With HSE06 on r2SCAN geometries, we obtain for Se on As's site at the As core of the 30° Shockley partial in GaAs in F-43m (Burgers vector 1/6⟨112⟩, line along ⟨110⟩, glide plane (111), core structure: glide set, with its core atoms paired along the line, one defect per 16.0 Å of line) (remark: the same calculation in r2SCAN missed its lab check in Si; includes the potential of a charged line, which depends on the cell) a defect–dislocation binding energy at midgap EF, q = -1 at the core and q = +1 in the bulk, positive for attraction of 0.59 eV and a defect–dislocation binding energy for q = +1, positive for attraction of -0.03 eV.

With r²SCAN, we obtain for vanadium and nitrogen co-doped monoclinic ZrO2 (P21/c) with cation-site and anion-site dopant fractions of 3.12% and 1.56% respectively (stress-free, one quasi-random Zr31VO63N cell) (remark: not checked against measurements) a min(apc, bpc, cpc) of 5.150 Å, a pseudocubic lattice parameter bpc, with apc ≤ bpc ≤ cpc of 5.210 Å and a longest pseudocubic axis of 5.330 Å.

Calculations on one impact of a neutral 50 eV Ar atom on rearranged form of bare β-Si3N4(0001) (incident along the normal, on a line that passes 0.67 Å from N 0.5 Å below the top and 1.64 Å from Si 0.9 Å below the top, slab at 0 K) with r²SCAN (remark: not checked against measurements; one trajectory, not a mean) yield a reaction energy for initial slab + free projectile → relaxed slab + outgoing species at rest of 4.60 eV.

With rev-vdW-DF2, we obtain for the reaction Rh(hfac)(CO)2* + H* → Rh(CO)2* + Hhfac* on Rh(100) (Hhfac: hexafluoroacetylacetone (enol), hfac: hexafluoroacetylacetonate) (remark: this method puts whole depositions too far uphill) an energy change of the surface reaction, each species adsorbed on its own of 0.09 eV.

Calculations on the surface reaction Hf(HCl)NCl3_ads → HfNCl3_ads + HCl_ads at the Hf/N-terminated (100) surface of HfN with harmonic transition-state theory on RPBE//rev-vdW-DF2 (remark: freeing the products takes more than this barrier; only an estimate, as no saddle converged; a reactant or product has no intact minimum) yield a log10(k1/s⁻¹), forward step, T = 200 °C of 11.1, a log10(k1/s⁻¹), forward step, T = 300 °C of 11.3 and a log10(k1/s⁻¹), forward step, T = 400 °C of 11.5.

Calculations on P trapped at a vacancy of Ru in Ru2Al3 in I4/mmm (P next to 4 Ru and 5 Al, one Al atom moved from its own site to a site of Ru, including the vacancy's formation, P taken from P2 gas, removed Ru referred to the pure element) with r²SCAN (remark: not checked against measurements) yield a dissolution energy neglecting zero-point vibrations of -0.08 eV and an E_sol (with ZPE) of -0.04 eV.

Calculations on the TiN/o-ZrO2/TiN stack in short circuit ((001)-oriented Pca2_1 film, Ti-terminated (111) electrodes) (8 cation planes thick, rock-salt TiN strained to fit the film, abrupt single-domain model, polarization counted from cubic fluorite, with 1 O removed for each outermost cation at its top interface, polarized toward the top interface) with PBEsol on r2SCAN+rVV10 geometries (remark: not checked against measurements; the film became distorted at an interface; includes any change in the interface's reconstruction) yield an energy of the oxygen-poor interface relative to the stoichiometric one (uncorrected, chemical potential set by O2 at 0 K) of 5.23 eV per O removed.

With PBEsol on rescaled r2SCAN geometries, we obtain for the Si-H pair (Si on Mo's site and interstitial H) in Mo in Im-3m (108-site supercell) (remark: not checked against measurements) an Eb of the most stable configuration found (Eb > 0 for attraction) of 0.043 eV.

With r2SCAN ΔSCF on HSE06 geometries, we obtain for an Al atom (bonded to 4 O at 1.69 to 1.95 Å; 3.2 Å from the defect's centre; 0.3 Å into the amorphous InGaZn4O7 from the interface) at an O vacancy (charge 0; 1.0 Å into the amorphous InGaZn4O7 from the interface) in a stack of a-Al2O3 on a-InGaZn4O7 (remark: atoms' shifts narrowly missed their lab check; one small model of the interface; includes a wider rearrangement of the stack; atoms move off their sites; the frozen core made Al's shifts 12% off in test molecules) an Al 2p core-level shift relative to the same atom in the defect-free structure of 0.42 eV.

With r2SCAN+rVV10 with PBEsol's Born charges and ε∞, we obtain for perovskite SrHfO3 with 1 La_Sr and 1 Na_Sr substitutions in 8 formula units (lowest arrangement found, stress-free, space group Pm, pseudocubic axes a ≤ b ≤ c, single domain at 0 K and fixed strain) (remark: not checked against measurements; its force constants are noisier than usual) a P_ind (1 MV/cm, c axis, softer polarity) of 2.43 μC/cm2 and a stored energy density W at E = 1 MV/cm (E ∥ c, softer sense) of 1.20 J/cm³.

Calculations on an O atom (bonded to 3 In and 1 Zn; 2.98 Å from the defect) at an O vacancy (charge 0; the missing O was bonded to 3 In and 1 Zn; nearest metals Zn at 1.6 Å, In at 2.1 Å, In at 2.3 Å, In at 2.8 Å and In at 2.9 Å) in amorphous 5:1:6 indium-gallium-zinc oxide with LAK on r2SCAN geometries (remark: such values missed their lab check; a learned potential made the glass) yield an oxygen-17 quadrupolar coupling C_Q of -2.14 MHz.

Calculations on a Sc dopant on a Ga site adjacent to a Fe dopant on a Ga site in GaN (charge +1, spin 2, about C1 symmetry, nucleus: Ga with 4 N at 1.93 to 1.99 Å, 3.19 Å from the atom with the most spin) with HSE06 yield a nuclear quadrupole coupling constant (NQCC) of gallium-69 of 16.1 MHz, a η_EFG of 0.10, a ∫(ρ↑ − ρ↓) dV over the atom's Voronoi cell of 0.013 electrons, a l = 0 projected spin population in the atom's PAW sphere of 0.004 electrons and a PAW-sphere p spin population of the atom of 0.010 electrons.